Computed values

Crystal & Symmetry & System & Theory & Result \\
\hline
O$_6$Si$_2$Sn & C2, no. 5 & +0.75% (001) biaxial strain & WC & calculated band gap 3.35 eV \\
ordered K$_{0.25}$Cs$_{0.75}$Br$_{0.25}$I$_{0.25}$Cl$_{0.5}$ & P4/mmm, no. 123 & - & PET-OMat-S (machine-learned potential) & volume 48.1 Å³/atom \\
Mo3ReS4Se4 & P3m1 & -2.25% equibiaxial strain in (0001), other strain components zero & PBE+D3(BJ) & calculated band gap 0.00 eV \\
ordered Ga$_{0.5}$Al$_{0.5}$P & R3m, no. 160 & fixed GaAlAs$_2$ cell & DFT (PBEsol) & mean distance to the nearest neighbour 2.454 Å; mean distance from the P site to its 4 nearest neighbours 2.456 Å \\